Calculated properties

Task: estimate the RPBE//rev-vdW-DF2 result for bond scission in SiH$_{2}$Cl$_{2}$* yielding SiH$_{2}$Cl* + Cl* on TiSi$_{2}$(111) (Strukturbericht C54, Si-terminated, 8.8 preadsorbed Si* per nm²) (1.36 nm² of surface per periodic cell) (remark: not checked against measurements).
Answer: reaction energy relative to isolated adsorbed species, without coadsorbate interactions -0.38 eV

Task: estimate the rev-vdW-DF2 result for the F-transfer step from adsorbed AlF$_{3}$ to the Rh(111) surface, AlF$_{3}$* → AlF$_{2}$* + F* (remark: this method puts whole depositions too far uphill).
Answer: reaction energy relative to isolated adsorbed species, without coadsorbate interactions 1.06 eV

Q: What does optB88-vdW//r2SCAN+rVV10 give for the reaction RuO4 → RuO3* + O* at a full inhibitor layer of methanesulfonic acid (bound by MeSO3H → CH3SO3* + ½ H2; 5.7 per nm²) on clean Ru(0001) surface (cell footprint 1.57 nm²) (remark: not checked against measurements; includes a rearrangement of the surface; the inhibitors move aside, over an unknown barrier)?
A: The reaction energy from the separated reactants to the adsorbed products is -1.78 eV.

Q: What does r2SCAN+rVV10//rev-vdW-DF2 give for the H-transfer step from adsorbed BHF to the Mo(111) surface, BHF* → BF* + H* (remark: not checked against measurements)?
A: The reaction energy relative to isolated adsorbed species, without coadsorbate interactions is -0.17 eV.

Q: What does optB88-vdW//rev-vdW-DF2 give for the reaction W((CH3)3CN)2(N(CH3)2)* → W((CH3)3CN)(N(CH3)2)* + (CH3)3CN* on W(110) (remark: this method puts whole depositions too far uphill)?
A: The reaction energy relative to isolated adsorbed species, without coadsorbate interactions is -1.20 eV.

Task: estimate the optB88-vdW//rev-vdW-DF2 result for the reaction Ir(acac)(CO)2* + O* → Ir(CH3C(O)CC(CH3)O)(CO)2* + OH* on Ir(111) (acac: acetylacetonate) (remark: this method puts whole depositions too far uphill).
Answer: reaction energy relative to isolated adsorbed species, without coadsorbate interactions 0.22 eV

Q: What does rev-vdW-DF2//r2SCAN+rVV10 give for the reaction H* + Cl* → HCl(g) (recombinative desorption) at neighbouring atoms of two dimers in one row (Si-H and Ge-Cl) on (001)-(2×1) surface of Si, clean away from the reaction site (cell cross-section 2.36 nm² parallel to the surface) (remark: not checked against measurements; a state with two lone dangling bonds may have a lower, spin-polarized form)?
A: The reaction energy with products at infinite separation is 1.68 eV.

Task: estimate the RPBE//rev-vdW-DF2 result for the reaction AlH(iPr-amd)* → AlH* + iPr-amd* on Al/Ni-terminated NiAl(110) (iPr-amd: N,N'-diisopropylacetamidinate) (remark: this method puts whole depositions too far uphill).
Answer: reaction energy relative to isolated adsorbed species, without coadsorbate interactions 1.54 eV

Q: What does optB88-vdW//rev-vdW-DF2 give for the reaction Sc(N(CH3)2)2* → Sc(CH3NCH2)(N(CH3)2)* + H* on Al/Sc-terminated Al3Sc(111) (remark: this method puts whole depositions too far uphill)?
A: The reaction energy relative to isolated adsorbed species, without coadsorbate interactions is -0.02 eV.

Task: estimate the rev-vdW-DF2//r2SCAN+rVV10 result for the reaction Ru(EtCp)2 → C14H17Ru* + H* (by C-H scission, on the surface's metal atoms; Ru(EtCp)2 = bis(ethylcyclopentadienyl)ruthenium) at a full inhibitor layer of acetic acid (bound by AcOH → C2H3O2* + ½ H2; 5.6 per nm²), less one molecule per cell, on bare TiN(100) surface (cell footprint 1.78 nm²) (remark: not checked against measurements; its electronic state is in doubt; other bonds change too).
Answer: reaction energy from the separated reactants to the adsorbed products 0.71 eV

Q: What does rev-vdW-DF2//r2SCAN+rVV10 give for the reaction N-H* + TiI4 → N-TiI3* + HI on amorphous Si$_{3}$N$_{4}$ with surface densities of 4.3 NH$_{2}$ and 4.3 NH per nm² (cell footprint 1.16 nm²) (remark: not checked against measurements; its edge-sharing tetrahedra may be unusually reactive; one patch of a glass that a learned potential made; other bonds change too; the slab has a lower form)?
A: The overall reaction energy, separated reactants to separated products is -0.38 eV.

Q: What does r2SCAN+rVV10 give for the etch step HCl(g) → Cl (on 3 W) + H (on 3 W) (HCl breaking its H-Cl bond) on bare WC(0001), ending in W (simulation cell with a 0.88 nm² cross-section parallel to the surface) (remark: not checked against measurements)?
A: The reaction energy referenced to the separated reactants is -3.38 eV.

Q: What does HSE06-D3(BJ)//r2SCAN+rVV10 give for the reaction Hf(NMe2)4 → HfC8H24N4(H)* (in which the surface's O-H bond parts, with what it took from the surface in brackets; Hf(NMe2)4 = tetrakis(dimethylamido)hafnium) at a full inhibitor layer of (dimethylamino)trimethylsilane (bound by SiMe3(NMe2) + H* → SiC3H9* + C2H7N; 2.5 per nm²), less one molecule per cell, on amorphous HfO$_{2}$ with 6.7 OH/nm² (cell footprint 1.19 nm²) (remark: not checked against measurements; one patch of a glass that a learned potential made)?
A: The reaction energy from the separated reactants to the adsorbed products is -1.55 eV.

Q: What does PBE0-D3(BJ) on r2SCAN+rVV10 geometries give for the reaction Si-N + HF → Si-F + H-N of one molecule with one Si-N bond in silicon-rich amorphous SiN:H containing 13 at.% hydrogen (modeled as Si$_{52}$N$_{56}$H$_{16}$) (Si bonded to 3 N and 1 Si is attacked and N bonded to 3 Si leaves, its back bonds at 103° and 113° to the one 1.78 Å bond chosen for a low TS) (remark: the same calculation in r2SCAN+rVV10 missed its lab check on reaction energies; the glass is a bond-switching model; the attacked bond doesn't fully break)?
A: The E(product) − E(empty glass) − E(free molecule) is -1.37 eV.

Task: estimate the rev-vdW-DF2//r2SCAN+rVV10 result for the reaction O-H* + Ge2H6 → O-GeH2(GeH3)* + H2 on dried amorphous SiO$_{2}$ with 1.4 × 10¹⁴ free OH/cm² and strained, exposed surface Si (cell footprint 1.45 nm²) (remark: not checked against measurements; one patch of a glass that a learned potential made; the slab has a lower form).
Answer: reaction energy from the separated reactants to the adsorbed products -0.53 eV, overall reaction energy, separated reactants to separated products -0.46 eV and by-product desorption energy 0.06 eV

Q: What does PBE0-D3(BJ) on r2SCAN+rVV10 geometries give for the reaction Zr-O + H2 → Zr-H + H-O of one molecule with one Zr-O bond in glassy ZrO$_{2}$ (attack at Zr 6-fold coordinated by O, leaving O 3-fold coordinated by Zr at 101° and 102° to the reacting bond, one 2.16 Å bond chosen for low product energy) (remark: the same calculation in r2SCAN+rVV10 missed its lab check on reaction energies; a learned potential made the glass; other bonds change too; the search is unsure in glasses with a metal; the attacked bond doesn't fully break; includes a lasting rearrangement of the glass)?
A: The E(product) − E(empty glass) − E(free molecule) is 0.18 eV.